{"compound": "Ca6Ga2N", "space_group": "Fm-3m", "method": "r²SCAN", "nearest neighbours (Ca–N) [Å]": 2.35, "nearest neighbours (Ca–Ga) [Å]": 3.48}
{"compound": "ScMnRhPd", "space_group": "F-43m", "method": "r²SCAN", "nearest neighbours (Mn–Rh) [Å]": 2.74, "nearest neighbours (Sc–Pd) [Å]": 2.74, "nearest neighbours (Sc–Rh) [Å]": 2.74}
{"compound": "MgZn2Ga2", "space_group": "I4/mmm", "method": "r²SCAN", "nearest neighbours (Zn–Zn) [Å]": 2.39, "nearest neighbours (Zn–Ga) [Å]": 2.58, "nearest neighbours (Mg–Zn) [Å]": 2.97}
{"compound": "RhNpRuO6", "space_group": "P-31c", "method": "r²SCAN", "nearest neighbours (Ru–O) [Å]": 2.02, "nearest neighbours (Rh–O) [Å]": 2.04, "nearest neighbours (Np–O) [Å]": 2.09}
{"compound": "BaZnGe", "space_group": "P-6m2", "method": "r²SCAN", "nearest neighbours (Zn–Ge) [Å]": 2.54, "nearest neighbours (Ba–Zn) [Å]": 3.54}
{"compound": "C19H14F2O5", "space_group": "P-1", "method": "r2SCAN+rVV10", "nearest neighbours (C–H) [Å]": 1.08, "nearest neighbours (C–O) [Å]": 1.21, "nearest neighbours (C–C) [Å]": 1.37, "nearest neighbours (C–F) [Å]": 1.37}
{"compound": "Sc3Pd2Al7", "space_group": "R-3m", "method": "r²SCAN", "nearest neighbours (Pd–Al) [Å]": 2.55, "nearest neighbours (Al–Al) [Å]": 2.62, "nearest neighbours (Sc–Pd) [Å]": 3.07, "nearest neighbours (Sc–Al) [Å]": 3.11}
{"compound": "Sc3Rh2PdSn3", "space_group": "P-62m", "method": "r²SCAN", "nearest neighbours (Pd–Sn) [Å]": 2.73, "nearest neighbours (Rh–Sn) [Å]": 2.74, "nearest neighbours (Sc–Rh) [Å]": 2.89}
{"compound": "ScCuIn2", "space_group": "I4/mmm", "method": "r²SCAN", "nearest neighbours (Cu–In) [Å]": 2.69, "nearest neighbours (Sc–Cu) [Å]": 2.84, "nearest neighbours (Sc–In) [Å]": 3.10}
{"compound": "Fr2ScBr5", "space_group": "P4/mmm", "method": "r2SCAN+rVV10", "nearest neighbours (Sc–Br) [Å]": 2.63, "nearest neighbours (Fr–Br) [Å]": 3.83}
{"compound": "PuHS", "space_group": "P-6m2", "method": "r²SCAN", "nearest neighbours (Pu–H) [Å]": 2.22, "nearest neighbours (Pu–S) [Å]": 2.92}
{"compound": "AgCo2F6", "space_group": "P-1", "method": "r2SCAN+U", "nearest neighbours (Co–F) [Å]": 1.98, "nearest neighbours (Ag–F) [Å]": 2.18}
{"compound": "C7H9AgF4O4S2", "space_group": "P-1", "method": "r2SCAN+rVV10", "nearest neighbours (H–O) [Å]": 1.05, "nearest neighbours (H–C) [Å]": 1.09, "nearest neighbours (C–O) [Å]": 1.22, "nearest neighbours (C–F) [Å]": 1.35, "nearest neighbours (C–S) [Å]": 1.80, "nearest neighbours (Ag–S) [Å]": 2.46}
{"compound": "Bi4MnSe7", "space_group": "Cm", "method": "r2SCAN+rVV10", "nearest neighbours (Mn–Se) [Å]": 2.59, "nearest neighbours (Bi–Se) [Å]": 2.76}
{"compound": "Y2Au4ZnAl3", "space_group": "P-4m2", "method": "r²SCAN", "nearest neighbours (Au–Al) [Å]": 2.44, "nearest neighbours (Au–Zn) [Å]": 2.58, "nearest neighbours (Y–Au) [Å]": 3.27}
{"compound": "Ca6In2NSe", "space_group": "Fm-3m", "method": "r2SCAN+rVV10", "nearest neighbours (Ca–N) [Å]": 2.39, "nearest neighbours (Ca–Se) [Å]": 2.79, "nearest neighbours (Ca–In) [Å]": 3.67}
{"compound": "Li8HfO6", "space_group": "R-3", "method": "r²SCAN", "nearest neighbours (Li–O) [Å]": 1.87, "nearest neighbours (Hf–O) [Å]": 2.10}
{"compound": "CaPt2Si2", "space_group": "I4/mmm", "method": "r²SCAN", "nearest neighbours (Pt–Si) [Å]": 2.41, "nearest neighbours (Ca–Pt) [Å]": 3.28}
{"compound": "LaMgAg2", "space_group": "P63/mmc", "method": "r²SCAN", "nearest neighbours (Mg–Ag) [Å]": 2.90, "nearest neighbours (La–Ag) [Å]": 3.12}
{"compound": "Rb2CeCl4F2", "space_group": "C2/m", "method": "r2SCAN+rVV10", "nearest neighbours (Ce–F) [Å]": 2.09, "nearest neighbours (Ce–Cl) [Å]": 2.66, "nearest neighbours (Rb–F) [Å]": 2.82}
{"compound": "Cs2PdSe2", "space_group": "Immm", "method": "r2SCAN+rVV10", "nearest neighbours (Pd–Se) [Å]": 2.51, "nearest neighbours (Cs–Se) [Å]": 3.62}
{"compound": "Sr10Si10O", "space_group": "Immm", "method": "r²SCAN", "nearest neighbours (Si–Si) [Å]": 2.37, "nearest neighbours (Sr–O) [Å]": 2.42, "nearest neighbours (Sr–Si) [Å]": 3.22}
{"compound": "ordered Rb0.5K1.5O3", "space_group": "R-3c", "method": "r²SCAN", "nearest neighbours (O–O) [Å]": 1.38, "nearest neighbours (K–O) [Å]": 2.60, "nearest neighbours (Rb–O) [Å]": 2.88}
{"compound": "KBa4Np3O12", "space_group": "R-3", "method": "r2SCAN+U", "nearest neighbours (Np–O) [Å]": 1.97, "nearest neighbours (K–O) [Å]": 2.52, "nearest neighbours (Ba–O) [Å]": 2.69}
{"compound": "RbTmSnCl6", "space_group": "P312", "method": "r2SCAN+rVV10", "nearest neighbours (Tm–Cl) [Å]": 2.60, "nearest neighbours (Sn–Cl) [Å]": 2.83, "nearest neighbours (Rb–Cl) [Å]": 3.24}
{"compound": "Mg5Ni9P7", "space_group": "P-6", "method": "r²SCAN", "nearest neighbours (Ni–P) [Å]": 2.17, "nearest neighbours (Mg–P) [Å]": 2.57}
{"compound": "(H3O)2GeF6·2H2O", "space_group": "P2_1/c", "method": "r2SCAN+rVV10", "nearest neighbours (O–H) [Å]": 0.98, "nearest neighbours (H–F) [Å]": 1.58, "nearest neighbours (Ge–F) [Å]": 1.78}
{"compound": "Rb2CaPbCl6", "space_group": "P2_1/c", "method": "r2SCAN+rVV10", "nearest neighbours (Ca–Cl) [Å]": 2.70, "nearest neighbours (Pb–Cl) [Å]": 2.86, "nearest neighbours (Rb–Cl) [Å]": 3.25}
{"compound": "MnGa2Se2S2", "space_group": "P1", "method": "r²SCAN", "nearest neighbours (Ga–S) [Å]": 2.29, "nearest neighbours (Ga–Se) [Å]": 2.41, "nearest neighbours (Mn–S) [Å]": 2.42}
{"compound": "Rb2CaNpTe4", "space_group": "P2/m", "method": "r2SCAN+rVV10", "nearest neighbours (Np–Te) [Å]": 3.04, "nearest neighbours (Ca–Te) [Å]": 3.17, "nearest neighbours (Rb–Te) [Å]": 3.58}
{"compound": "Ba2Ag", "space_group": "C2/m", "method": "r²SCAN", "nearest neighbours (Ag–Ag) [Å]": 3.02, "nearest neighbours (Ba–Ag) [Å]": 3.45}
{"compound": "MnS2", "space_group": "P6_3mc", "method": "r2SCAN+rVV10", "nearest neighbours (Mn–S) [Å]": 2.33}